## PrAu3In2 (P63/mmc), wavelength: 633, thickness: 10
GGA-PBEsol results
mean absorption of a small sphere in water from 400 to 700 nm: 14.8 μm² per μm³
mean absorption of a small sphere in water from 700 to 1350 nm: 2.7 μm² per μm³
mean ε2 of the transitions between bands from 800 to 2500 nm: 55.0

## Sr4RuSi (P4/nmm), wavelength: 633, thickness: 10
GGA-PBEsol results
mean absorption of a small sphere in water from 400 to 700 nm: 45.5 μm² per μm³
mean absorption of a small sphere in water from 700 to 1350 nm: 8.5 μm² per μm³
mean ε2 of the transitions between bands from 800 to 2500 nm: 26.1

## Ca5Sm2Rh (C2/m), wavelength: 633, thickness: 10
GGA-PBEsol results
mean absorption of a small sphere in water from 400 to 700 nm: 35.6 μm² per μm³
mean absorption of a small sphere in water from 700 to 1350 nm: 7.3 μm² per μm³
mean ε2 of the transitions between bands from 800 to 2500 nm: 27.6

## Pa2Fe3Co (Cmcm), wavelength: 633, thickness: 10
r²SCAN results
mean absorption of a small sphere in water from 400 to 700 nm: 8.7 μm² per μm³
mean absorption of a small sphere in water from 700 to 1350 nm: 2.9 μm² per μm³
mean ε2 of the transitions between bands from 800 to 2500 nm: 59.4